r2SCAN+U run on monoclinic Mn7Sr7O19 (space group P2/m) finished: magnetic moment = 0.00 μB/atom
DFT-r2SCAN run on monoclinic ordered Rb0.4Na1.5Li0.1O (space group C2) finished: magnetic moment = 0.00 μB/atom
DFT-HSE06 run on kuksite (Pb3Zn3TeO14P2) finished: magnetic moment = 0.00 μB/atom
DFT-r2SCAN run on tetragonal MnNiSbO6 (space group P42nm) finished: magnetic moment = 0.44 μB/atom
DFT-r2SCAN run on tetragonal Ir2La2Rb3O12 (space group P-4m2) finished: magnetic moment = 0.00 μB/atom
DFT-PBE run on monoclinic Mo3Y2Si4 (space group P21/c) finished: magnetic moment = 0.00 μB/atom
r2SCAN+rVV10 run on LiBO2 (space group P21/c) finished: magnetic moment = 0.00 μB/atom
r2SCAN+U+rVV10 run on monoclinic CrMgCs2Cl6 (space group C2/m) finished: magnetic moment = 0.00 μB/atom